{"formula": "amorphous InGaZnO4 (cooled at 270 K/ps)", "case": "In atom (bonded to 6 O; 3.04 Å from the defect) at an O vacancy holding two H (charge 0; as two H on metals; the missing O was bonded to 1 In, 1 Ga and 2 Zn; nearest metals Ga at 1.9 Å, Zn at 2.1 Å, Zn at 3.1 Å, In at 3.3 Å and In at 3.4 Å)", "xc": "LAK on r2SCAN geometries", "remark": "such values missed their lab check, which had only other elements; a learned potential made the glass; includes a lasting rearrangement of the glass", "¹¹⁵In quadrupolar coupling constant C_Q [MHz]": 102}